DFT results

alpha-quartz germanium dioxide (#152), Ge monovacancy neighboring a H interstitial, lowest-energy structure taken separately for each charge by DD-r2SCAN (remark: not checked against measurements) -> (0/-) charge transition level above the VBM 4.51 eV, pressure coefficient of ε(0/-1) − E_V -19 meV/GPa, d[E_C − ε(0/-1)]/dP 66 meV/GPa
bixbyite scandium oxide, Mg dopant on a Sc site, Wyckoff position 24d, coordinated by 6 O at an average distance of 2.12 Å by HSE06 (remark: a charge may not be stable; the host's gap may be too narrow; not checked against measurements) -> (3+/+) charge transition level above the VBM 0.11 eV, (3+/+) charge transition level below the CBM 5.61 eV
corundum (alumina), Se dopant on an O site, M_tot = 1 μ_B at q = +3, M_tot = 0 μ_B at q = +2, metastable state at q = +3 by r2SCAN (remark: one charge is never the lowest (negative U); this method missed its lab check) -> (3+/2+) charge transition level above the VBM 0.51 eV, (3+/2+) charge transition level below the CBM 6.64 eV
monoclinic arsenic telluride, Sb dopant on a Te site, 4i Wyckoff site, 3 As neighbours, mean distance 2.82 Å by DD-RSH-CAM + a hydrogenic model with r2SCAN's band mass (remark: spin-orbit coupling matters here, and is left out; this method missed its lab check) -> (0/-) charge transition level above the VBM 0.00 eV, (0/-) charge transition level below the CBM 0.61 eV
zinc-blende SiGe (F-43m), vacancy of Si next to interstitial F, an ordered alloy, net spin 0 μB at charge +1 and 1 μB at charge 0 by r2SCAN (remark: the same atoms are lower as another defect; this method missed its lab check) -> (+/0) charge transition level above the VBM 0.13 eV, (+/0) charge transition level below the CBM 0.64 eV
HZO (#2), C dopant on a Zr site, chemically ordered alloy by r2SCAN with HSE06 band edges (remark: a charge may not be stable; the carriers may be the host's own; the host's gap may be too narrow; the carriers probably lie mostly on the host's atoms) -> (4+/3+) charge transition level above the VBM 0.11 eV, (4+/3+) charge transition level below the CBM 5.27 eV
a vacancy of Se in free-standing monolayer 2H-WSe2 by r2SCAN+rVV10 (remark: such values missed their lab check) -> (0/-) charge transition level above the VBM 1.53 eV, (0/-) charge transition level below the CBM 0.17 eV, (0/-1) transition level referenced to vacuum -3.81 eV
an extra Sr atom in amorphous SiO2, mean over cells' lowest sites by HSE06 on r2SCAN geometries (remark: not checked against measurements; a learned potential made the glass) -> (2+/0) charge transition level above the VBM 4.97 eV
rhombohedral molybdenum disulfide, B dopant on a S site, Wyckoff 3a site, 3-fold coordinated by Mo, mean neighbour distance 2.40 Å by DD-RSH-CAM (remark: may be too deep) -> (0/-) charge transition level above the VBM 0.09 eV, (0/-) charge transition level below the CBM 1.30 eV
monoclinic hafnium oxide (#14), native O interstitial, net spin moment: 0 μB for charge 0, 1 μB for charge -1 by HISS (remark: one charge is never the lowest (negative U); this method missed its lab check) -> (0/-) charge transition level above the VBM 3.50 eV, (0/-) charge transition level below the CBM 3.07 eV
4H-silicon carbide (#186), W dopant on a C site, substitutional site 2b, coordination number 4 with Si ligands, mean bond length at the site 1.88 Å by r2SCAN with HSE06 band edges (remark: spin-orbit coupling matters here, and is left out; less sure for a partly filled d or f shell; the host's gap may be too narrow) -> (2+/+) charge transition level above the VBM 1.30 eV, (2+/+) charge transition level below the CBM 1.83 eV, (+/0) charge transition level above the VBM 1.87 eV, (+/0) charge transition level below the CBM 1.27 eV, (0/-) charge transition level above the VBM 2.99 eV, (0/-) charge transition level below the CBM 0.15 eV [measured: SiC (4H, P63mc): defect level below the conduction band = 1.45 eV (for W, deep donor (+/0), approximate optical photoionization threshold, photo-induced absorption threshold)]
free-standing 2H-MoSe₂ monolayer with an adsorbed W atom by r2SCAN+rVV10+SOC (remark: the same atoms are lower as another defect; such values missed their lab check) -> (2+/+) charge transition level above the VBM -0.53 eV, (2+/+) charge transition level below the CBM 2.00 eV, (+2/+1) transition level referenced to vacuum -6.01 eV, (+/0) charge transition level above the VBM 0.32 eV, (+/0) charge transition level below the CBM 1.14 eV, (+1/0) transition level referenced to vacuum -5.16 eV
C on N's site in free-standing monolayer h-BN by dielectric-dependent range-separated hybrid r2SCAN (remark: such values missed their lab check) -> (+/0) charge transition level above the VBM 0.36 eV, (+1/0) transition level referenced to vacuum -7.48 eV, (0/-) charge transition level above the VBM 4.33 eV, (0/-1) transition level referenced to vacuum -3.51 eV
t-zirconia, Se dopant on an O site by r2SCAN with HSE06 band edges (remark: the carriers may be the host's own; the host's gap may be too narrow; the carriers probably lie mostly on the host's atoms) -> (0/2-) charge transition level above the VBM 5.15 eV, (0/2-) charge transition level below the CBM 0.56 eV
inverse spinel zinc orthostannate (#91), Bi dopant on a Sn site by r2SCAN with HSE06 band edges (remark: spin-orbit coupling matters here, and is left out; the host's gap may be too narrow; this method missed its lab check) -> (+/0) charge transition level above the VBM 2.28 eV, (+/0) charge transition level below the CBM 0.99 eV, (0/-) charge transition level above the VBM 2.55 eV, (0/-) charge transition level below the CBM 0.72 eV
Mo interstitial in a-HfSiO₄, energetically preferred site of each cell, arithmetic mean over cells by PBEsol on r2SCAN geometries (remark: not checked against measurements; a learned potential made the glass) -> (4+/3+) charge transition level above the VBM 1.01 eV, (3+/2+) charge transition level above the VBM 2.18 eV, (2+/+) charge transition level above the VBM 2.62 eV